Simulation summary

At the r²SCAN level, a complex of Sn incorporated on the Si sublattice and Mg incorporated on the Si sublattice in low quartz (silica) (charge -2, atom: O with 1 Sn at 1.87 Å and 1 Mg at 1.93 Å, 1.9 Å from the defect) shows a net Bader charge on O in the ground state of -1.24 e and a change in O Bader charge relative to the perfect crystal of 0.38 e.
According to r²SCAN, the Rh interstitial in monoclinic hafnium oxide (#14) (defect charge of -1) has a net Bader charge of one oxygen atom located 2.0 Å from the centre of the defect of -1.21 e, a net Bader charge of one oxygen atom located 2.1 Å from the centre of the defect of -1.31 e, a net Bader charge of one oxygen atom located 2.2 Å from the centre of the defect of -1.27 e, a net Bader charge of one oxygen atom located 2.5 Å from the centre of the defect of -1.34 e, an average net Bader charge of 2 hafnium atoms at a distance of 2.6 Å from the defect centre of 2.52 e and an average net Bader charge of 2 hafnium atoms at a distance of 2.7 Å from the defect centre of 2.54 e.
At the r²SCAN on r²SCAN+rVV10 geometries level, an O atom (in a molecule with no bond to the surface; bonded to C; accepting an H bond from O) of intact adsorbed CF3COOH on amorphous Al2O3 with 7.2 OH per nm² (coverage 0.90 per nm²) (remark: one small patch, and a learned potential made the glass; the surface is metastable, as it has a lower form; at best metastable, as a reacted form is lower) shows an O Bader charge (ground state) of -1.22 e, a final-state partial charge on O from Bader analysis, including the charge of the core hole of -0.69 e and an adsorbate's uptake of Bader electrons in response to core ionisation (overstates the charge transfer) of 0.12.
According to r²SCAN, an O atom (bonded to 2 Hf at 1.99 to 2.00 Å and 1 Ti at 2.04 Å; 2.1 Å into the monoclinic HfO2(001) from the electrode's outer plane) in a stack of monoclinic HfO2(001) between TiN(111) electrodes (remark: one small model of the interface) has an O Bader charge (ground state) of -1.35 e and an electron accumulation on the atom upon its core ionization, counted over bands within approx. 1 eV of the Fermi level of -0.01.
According to r²SCAN, Ta incorporated on the In sublattice in bixbyite indium oxide (#206) (charge +2, on the In site with 6 O at 2.13 to 2.23 Å, atom: O with 1 Ta at 1.97 Å and 3 In at 2.25 to 2.37 Å, 2.0 Å from the defect) has a net Bader charge on O in the ground state of -1.27 e and a change in O Bader charge relative to the perfect crystal of 0.02 e.
According to r²SCAN on r²SCAN+rVV10 geometries, an O atom (bonded to C, and to Si of the surface) of intact adsorbed hexafluoroacetylacetone (enol) on bare Si0.5Ge0.5(100), with buckled dimers (p(2×2)) (coverage 0.82 per nm²) (remark: one random arrangement of the alloy) has an O Bader charge (ground state) of -1.38 e, a final-state partial charge on O from Bader analysis, including the charge of the core hole of -0.82 e and an adsorbate's uptake of Bader electrons in response to core ionisation (overstates the charge transfer) of 0.23.
According to r²SCAN, a complex of interstitial O and S incorporated on the O sublattice in β-gallium oxide (#12) (charge 0, on the O site with 3 Ga at 1.84 to 1.94 Å, atom: O with 1 S at 1.55 Å and 2 Ga at 1.97 Å, part of the defect) has a net Bader charge on O in the ground state of -1.32 e.
According to r²SCAN on r²SCAN+rVV10 geometries, an O atom (bonded to S) of intact adsorbed SO2 on clean Rh(111) (coverage = 1.01/nm2) has an O Bader charge (ground state) of -1.20 e, a final-state partial charge on O from Bader analysis, including the charge of the core hole of -0.77 e and an adsorbate's uptake of Bader electrons in response to core ionisation (overstates the charge transfer) of 0.82.
According to r²SCAN, a complex of interstitial O and Cl incorporated on the O sublattice in monoclinic zirconia (net charge +1, at the O lattice position having 3 Zr atoms 2.05 to 2.16 Å away) has a mean Bader charge on the 2 O atoms in the lower-valued of 2 groups at 3.6 Å from the defect centre of -1.35 e, a Bader charge of one O atom 3.6 Å from the defect center (higher value of the 2 types at that distance) of -1.28 e, a net Bader charge of one oxygen atom located 4.1 Å from the centre of the defect of -1.35 e, a net Bader charge of one oxygen atom located 4.3 Å from the centre of the defect of -1.34 e and a net Bader charge of one oxygen atom located 4.4 Å from the centre of the defect of -1.34 e.
According to r²SCAN on r²SCAN+rVV10 geometries, an O atom (in C3H9OSi; bonded to Si, and to Si of the surface) of reacted SiMe3(OMe) (split into C3H9OSi (on Si) and CH3 (on Si)) on bare Si(100) in the p(2×2) buckled-dimer reconstruction (coverage = 0.85/nm2) (remark: other products may be lower) has an O Bader charge (ground state) of -1.65 e, a final-state partial charge on O from Bader analysis, including the charge of the core hole of -0.95 e and an adsorbate's uptake of Bader electrons in response to core ionisation (overstates the charge transfer) of 0.20.
According to r²SCAN on r²SCAN+rVV10 geometries, a surface O atom (bonded to Ir, and to C and Al of the adsorbate; 0.9 Å above the adsorbate-free surface's top heavy atom) beside reacted AlMe2(OiPr) (split into C4H10AlO (on Ir and O) and CH3 (on O)) on Ir(111) surface with a 1/4 ML (2×2) oxygen overlayer in fcc hollow sites (coverage = 0.98/nm2) (remark: other products may be lower) has an O Bader charge (ground state) of -1.26 e and a final-state partial charge on O from Bader analysis, including the charge of the core hole of -0.78 e.
At the r²SCAN level, a vacancy of O next to a vacancy of Ti in anatase TiO2 (I41/amd) (charge -2, atom: O with 2 Ti at 1.79 to 1.80 Å, 2.4 Å from the defect) (remark: HSE06 may give another structure) shows a net Bader charge on O in the ground state of -1.05 e and a change in O Bader charge relative to the perfect crystal of 0.11 e.
At the r²SCAN level, vanadium incorporated on the Ga sublattice in IGZO (#10) (Ga and Zn ordered in rows, charge +2, atom: O with 1 V at 1.71 Å and 2 Zn at 2.08 Å, 1.7 Å from the defect) shows a net Bader charge on O in the ground state of -1.07 e and a change in O Bader charge relative to the perfect crystal of 0.23 e.
At the r²SCAN level, an O atom (bonded to 2 Hf at 1.99 Å with an angle of 109°; 2.0 Å from the defect's centre; 1.8 Å into the monoclinic HfO2(010) from the electrode's outer plane) at a W vacancy (in the electrode's outer plane) in a stack of monoclinic HfO₂(010) film with W(110) top and bottom electrodes and 5.6 × 10¹⁴ cm⁻² of extra oxygen (remark: one small model of the interface) shows an O Bader charge (ground state) of -1.29 e and an electron accumulation on the atom upon its core ionization, counted over bands within approx. 1 eV of the Fermi level of 0.00.
At the r²SCAN level, B on C's site next to O on C's site in 4H-SiC (P63mc) (4H polytype, charge +1, on the C site with 4 Si at 1.89 Å and the C site with 4 Si at 1.88 to 1.90 Å, atom: O with 4 Si at 1.89 to 2.33 Å, part of the defect) shows a net Bader charge on O in the ground state of -1.66 e.
According to r²SCAN on r²SCAN+rVV10 geometries, a surface O atom (bonded to 4 La; 0.7 Å below the adsorbate-free surface's top heavy atom) beside reacted MeOH (split into CH3O (on La) and H (on La and O)) on bare hexagonal La2O3(0001) (coverage 0.83 per nm²) (remark: other products may be lower) has an O Bader charge (ground state) of -1.36 e.